DFT results

When CuZnSc2GaO6 in R3m is calculated with r²SCAN, the degree of flatness of the equilibrium particle shape is 1.
We ran r2SCAN+rVV10 on RbSbTeSe in R3m and found that its degree of flatness of the equilibrium particle shape is 1.
We ran r2SCAN+rVV10 on monoclinic Cs2RbIn2AlSe6 in C2 and found that its degree of flatness of the equilibrium particle shape is 3.13, its percentage area of the main crystallographic form in the equilibrium habit is 62 % and its average surface energy of the equilibrium crystal shape is 0.25 J m⁻².
We ran r2SCAN+rVV10 on wurtzite cadmium sulphide and found that its degree of flatness of the equilibrium particle shape is 1, its percentage area of the main crystallographic form in the equilibrium habit is 34 %, its average surface energy of the equilibrium crystal shape is 0.61 J m⁻² and its formation energy E_f of 5 nm NPs is -0.660 eV per atom.